At the hybrid DFT (HSE06) level, H1 O1 Se1 Y1 in P2_1/m, no. 11 (-4.5% biaxial strain in the (001) plane, other dimensions held) shows a lowest optical phonon frequency at Γ (imaginary shown as negative) of 96.29 cm⁻¹.
According to DFT (r2SCAN), the titanium chromium nitride TiCrN2 in P4/mmm, no. 123 (remark: doubtful: the cell and its end members may not have kept one structure) has a mixing enthalpy with respect to Fm-3m TiN and Fm-3m CrN of -33.48 meV/atom.
According to PET-OMat-S (machine-learned potential), Ge1 Si2 Ta6 in P-62m, no. 189 has an incompressibility of 198 GPa.
According to PET-MAD-S 1.6 (machine-learned potential), MgCuAgHfTe4 in I-4 has a polycrystalline shear modulus in the Voigt-Reuss-Hill approximation of 9.86 GPa, an isotropic Young's modulus in the Voigt–Reuss–Hill (VRH) scheme of 27.58 GPa, a highest Γ-point phonon frequency of the simulation cell of 238.4 cm⁻¹, a mixing enthalpy with respect to I-42m MgCu2HfTe4 and I-42m MgAg2HfTe4 of -2.621 meV/atom, a Hill-averaged Poisson ratio of 0.398 and a longitudinal wave velocity of the polycrystalline aggregate of 3.167 km/s.
At the optPBE-vdW level, ScAlN2 in I41/amd (+1.5% biaxial strain in the (001) plane, other dimensions held) shows a strain energy E_s of 5.941 meV/atom and an average in-plane stress (tensile positive) of 6.196 GPa.
According to hybrid DFT (HSE06), the Mo-Cu-Ga compound Mo2CuGa in Pmmm, no. 47 has an electronic density of states near the Fermi level (within about 0.2 eV) of 0.384 states/eV per atom and a mean magnitude of the group velocity on the Fermi surface of 6.384 10⁵ m/s.
At the r2SCAN+rVV10 level, RuZn2Ge in P63/mmc shows an electronic density of states near the Fermi level (within about 0.2 eV) of 0.475 states/eV per atom.
According to hybrid DFT (HSE06), BaSnTe2 in R-3m has a theoretical band gap of 1.8 eV.